First-principles data

monoclinic HfO2 (P21/c), Si on Hf's site next to a vacancy of O, charge +1, spin 1/2, on the O site with 3 Hf at a mean 2.08 Å, about C1 symmetry, nucleus: Si with 4 O at 1.67 to 1.72 Å, part of the defect, 3.33 Å from the atom with the most spin by HSE06 (remark: this charge is never the stable one; the isotropic part lacks core polarization) → A_iso(²⁹Si) 2.02 MHz, axial component b of the ²⁹Si hyperfine tensor (A∥ = a + 2b) -0.40 MHz
the reaction Ru(PhEt)(chd)* → Ru(chd)* + PhEt* on Ru(0001) precovered with 5.0 H per nm², 1.59 nm² cell, PhEt: ethylbenzene, chd: 1,3-cyclohexadiene by harmonic transition-state theory on r2SCAN+rVV10//rev-vdW-DF2 (remark: the same calculation in rev-vdW-DF2 missed its lab check on clean surfaces' barriers; the search may have missed a lower arrangement of the layer; the path may rise further; only an estimate, as no saddle converged; may be too fast, as any rise to the separated fragments isn't counted) → 200 °C forward rate constant, log10(k/s⁻¹) 2.6, 300 °C forward rate constant, log10(k/s⁻¹) 4.3, 400 °C forward rate constant, log10(k/s⁻¹) 5.5
amorphous phase of In-Ga-Zn-O with 1:1:4 cation stoichiometry, O atom (bonded to 4 Zn; 3.19 Å from the defect) at an O vacancy (charge 0; the missing O was bonded to 4 Zn; nearest metals Zn at 1.5 Å, Zn at 1.8 Å, Zn at 1.9 Å, Zn at 2.8 Å and Zn at 3.3 Å) by HSE06 on r2SCAN geometries (remark: such values missed their lab check; a learned potential made the glass) → ¹⁷O quadrupolar coupling constant C_Q 3.80 MHz
TiN (Fm-3m), H at an interstitial site, competing low-energy geometry, H–N coordination number 1, d(H–nearest ideal N site) = 1.00 Å by r2SCAN+rVV10 on rescaled r2SCAN geometries (remark: not checked against measurements) → energy relative to the most stable r2SCAN site (H with 4 Ti and 4 N neighbors) excluding zero-point energy 0.16 eV
amorphous phase of In-Ga-Zn-O with 2:1:2 cation stoichiometry, O atom (of a hydroxyl; neighbours In at 2.08 Å (which has 4 O), In at 2.15 Å (6 O); H at 0.985 Å; 0.98 Å from the defect) at interstitial H (charge +1; as a hydroxyl; nearest metals Ga at 2.4 Å, In at 2.4 Å, In at 2.7 Å, Zn at 2.8 Å and Zn at 3.0 Å) by r2SCAN (remark: such values missed their lab check; a learned potential made the glass; the sign means little, as η is near 1) → ¹⁷O quadrupolar coupling constant C_Q 5.16 MHz, quadrupolar asymmetry 0.81
alpha-quartz SiO2, complex of an O vacancy and Sn substituting for Si, charge -1, spin 1/2, about C1 symmetry, nucleus: O with 1 Si at 1.58 Å and 1 Sn at 2.02 Å, 2.02 Å from the atom with the most spin by r2SCAN on HSE06 geometries (remark: in a test radical the isotropic part was over 25% off the all-electron value) → isotropic ¹⁷O hyperfine constant A_iso -28.2 MHz, b(¹⁷O) in A∥ = a + 2b -4.30 MHz
C (Fd-3m), Al at a substitutional site, defect density 1e20 cm-3, +1 charge state, 2 unpaired spins, electron-phonon scattering not included by r2SCAN + T-matrix and Boltzmann transport (remark: this method missed its lab check on dopants that give free carriers; leaves out scattering by the defect's spin or reorientation; rough, as its spin state depends on the k-points; sensitive to a small gap between the defect's levels) → average phonon-defect scattering rate at 4 THz 0.60 ns⁻¹, average phonon-defect scattering rate at 6 THz 3.7 ns⁻¹, average phonon-defect scattering rate at 8 THz 20 ns⁻¹, average phonon-defect scattering rate at 12 THz 280 ns⁻¹, average phonon-defect scattering rate at 16 THz 160 ns⁻¹, average phonon-defect scattering rate at 24 THz 120 ns⁻¹
oxidative reaction of CH3C(O)OOH with the Si–Si linkage of the silicon model cluster SiH2(OH)–SiH(SiH3)2 in aqueous medium, with 3 extra water molecules treated explicitly, 1 mol L⁻¹ etchant, oxidation via a multistep mechanism by ωB97M-V/SMD//B3LYP-D4 (remark: this method missed its lab check; in ωB97M-V/SMD it lies below a neighboring minimum, so is no barrier from that side) → free energy of TS1 (Si–O formation with H transfer) relative to the isolated reactants at 25 °C 66.7 kJ mol⁻¹, free energy of the hydrogen-transfer transition state TS2 with respect to the isolated reactants at 25 °C 67.4 kJ mol⁻¹
amorphous In-Ga-Zn oxide (In:Ga:Zn = 4:2:3), O atom (bonded to 3 In and 1 Ga; 3.89 Å from the defect) at interstitial H (charge -1; as H on metal; nearest metals In at 1.8 Å, In at 2.1 Å, Zn at 2.5 Å, Ga at 2.5 Å and Zn at 3.2 Å) by r2SCAN (remark: such values missed their lab check; a learned potential made the glass; usually not the lowest form at this charge; the sign means little, as η is near 1) → ¹⁷O quadrupolar coupling constant C_Q 0.93 MHz, quadrupolar asymmetry 0.94
cubic BAs (F-43m), interstitial Al, charge +1, no free-carrier scattering by r2SCAN + T-matrix and Boltzmann transport (remark: this method missed its lab check on dopants that give free carriers; rough, as its electronic state depends on the k-points) → defect density required to reduce the lattice thermal conductivity by 10% at room temperature 2.9e+17 cm⁻³, defect density required to reduce the lattice thermal conductivity by 50% at room temperature 3.2e+18 cm⁻³
gas-phase reaction WCl5(PH3) → WCl5 + PH3 by a collision-limit estimate on r2SCAN-D4//PBE0-D3(BJ) (remark: not checked against measurements; spin-orbit coupling is treated only roughly) → upper limit of log10 k∞ (k∞ in s⁻¹) at 200 °C 9.8, upper limit of log10 k∞ (k∞ in s⁻¹) at 300 °C 11.0, upper limit of log10 k∞ (k∞ in s⁻¹) at 400 °C 11.9
pristine Mo(110), reaction Ru(tmm)(CO)3 → C7H5O3Ru* + H* (by C-H scission; Ru(tmm)(CO)3 = tricarbonyl(trimethylenemethane)ruthenium) at a full inhibitor layer of pyridine (bound by pyridine → C5H4N* + ½ H2; 4.6 per nm²), at a gas pressure of 10 Pa, in a 1.54 nm² simulation cell by transition-state theory on r2SCAN+rVV10 (remark: not checked against measurements; with estimated vibrations) → activation energy for reaction out of the adsorbed state from the Arrhenius equation at 250 °C 2.06 eV, log10 A (s⁻¹), reaction from the adsorbed state, 250 °C 10.6, log10 of the rate constant from the adsorbed state in s⁻¹ at 250 °C -9.2, log10(k_rev/s⁻¹) at 250 °C 1.3, log10 of the reactive sticking probability at 250 °C -23.1
gas-phase ion-pair formation e⁻ + RhCp(CO)(SMe2) → RhCp(SMe2)⁻ + CO⁺ + e⁻ by ωB97M-V//ωB97X-D3(BJ) (remark: not checked against measurements) → 0 K thermochemical threshold energy 15.74 eV
anatase TiO2 co-doped with 1 Bi and 1 Ta on Ti sites per 8 formula units, most stable of the configurations tested, unstressed, P1 space group by r2SCAN+rVV10 (remark: not checked against measurements) → shortest cell length 3.779 Å, second-longest unit-cell edge 3.835 Å, largest lattice constant 10.325 Å, volume per formula unit 37.40 Å3, Δr_max from ideal atomic positions 0.70 Å
zinc-blende InP (F-43m), vacancy of In next to interstitial H, charge -2, atom: P with 1 H at 1.42 Å and 3 In at 2.56 Å, 1.4 Å from the defect by r2SCAN → ground-state q_Bader(P) -0.09 e, change in P Bader charge relative to the perfect crystal 0.73 e
wurtzite AlN with 12.5% Ga and 12.5% Lu on the cation sublattice, zero stress, single Al36Ga6Lu6N48 SQS, monodomain state by r2SCAN (remark: not checked against measurements) → stiffness tensor element c11 342 GPa, stiffness tensor element c12 135 GPa, stiffness tensor element c13 116 GPa, stiffness tensor element c33 313 GPa, stiffness tensor element c44 102 GPa
monoclinic ZrO2 (P21/c), Cl on O's site next to a vacancy of O, in its lowest form at each charge by r2SCAN (remark: not checked against measurements) → relaxation volume for q = +3, EF at the VBM 8.9 Å3, relaxation volume ΔV_rel of the +3 charge state, Fermi energy at the conduction band edge 9.3 Å3, sensitivity of the defect formation energy to biaxial tensile strain in the (001) plane, charge state +3, electron chemical potential at the VBM -115 meV/%, dE^f/dε under [100] uniaxial tension, charge state +3, EF = EV -13 meV/%
amorphous In-Ga-Zn oxide (In:Ga:Zn = 1:3:6), O atom (neighbours Ga at 1.87 Å (which has 3 O), Zn at 1.99 Å (4 O), Zn at 2.07 Å (4 O), In at 2.50 Å (6 O); 1.61 Å from the defect) at an O vacancy (charge +1; the missing O was bonded to 2 Ga and 1 Zn; nearest metals Ga at 1.1 Å, Ga at 2.1 Å, Zn at 2.4 Å, Zn at 3.1 Å and Zn at 3.6 Å) by r2SCAN (remark: a learned potential made the glass; this form is never the stable one in HSE06) → s-orbital spin population in the atom's PAW sphere 0.004 electrons, p-projected spin density integrated over the atomic PAW sphere 0.082 electrons
electron attachment to an isolated YI2(OH) molecule with dissociation into neutral YI2 and the OH⁻ anion by PBE0-D3(BJ)//ωB97X-D3(BJ) (remark: not checked against measurements) → 0 K thermochemical threshold energy 3.89 eV
the gas-phase reaction HfCl4 + B(OH)(OSiH3)2 → Hf(OB(OSiH3)2)Cl3 + HCl, second reactant: a molecular model of boron's hydroxyl; surface modeled: silica by PBE0-D3(BJ)//ωB97X-D3(BJ) (remark: not checked against measurements; the saddle lies below the separated products; another of the model's groups binds in the highest saddle, which may lie too low) → ΔH‡ (298 K, singlet path, vs. separated reactants) -0.7 kJ mol⁻¹
otherwise clean Si(001)-(2×1) with one subsurface Sb atom directly below the reaction site, reaction H* + H* → H2(g) (recombinative desorption) at neighbouring atoms of two dimers in one row (Si-H and Si-H), slab model with a 2.36 nm² lateral cell by r2SCAN+rVV10 (remark: this method missed its lab check on barriers) → forward reaction barrier, Ea,fwd 2.20 eV, reverse barrier from the adsorbed products 0.19 eV
thermal ALD of Al3Ti on Al-terminated Al3Ti(110) from Ti(N(CH3)2)3Cp, then AlI3, then H2, doses: 10 Pa for 2 s then 100 Pa for 10 s then 100 Pa for 10 s, with 5 s purges by a mean-field microkinetic model on rev-vdW-DF2 (worse than guessing on published processes) (remark: this model missed its lab check; the model has no sink for the precursor's carbon, so any that stays limits growth; saturation is unsure, as dense layers rebuild the surface; etching, with solid TiC favoured; that may be false, as this functional puts deposition too far uphill; the amount may depend on the film's assumed reach) → net growth per cycle (GPC) of Al at 400 °C -11 atoms/nm², net growth per cycle (GPC) of Ti at 400 °C -3.8 atoms/nm²
Al(C2H5)3Cl(a) → Al(C2H5)3(a) + Cl(a) on RhAl(110)-Al/Rh by optB88-vdW//rev-vdW-DF2 (remark: the same calculation in rev-vdW-DF2 missed its lab check; the barrier may be too low, as DFT didn't follow the whole path) → ETS − EIS, with the adsorbed reactant as initial state 0.32 eV
bare Ir(111) surface, C atom (bonded to H and 2 C, and to Ir of the surface; one of 6 alike) of intact adsorbed benzene, adsorbed at an areal density of 0.98/nm² by r2SCAN+rVV10 → bond length d(C-H) 1.09 Å, lower end of the C–C bond-length range 1.43 Å, largest bond length d(C–C) 1.47 Å, C(adsorbate)-Ir(surface) bond distance 2.19 Å, vertical distance above the highest heavy atom of the adsorbate-free surface 2.2 Å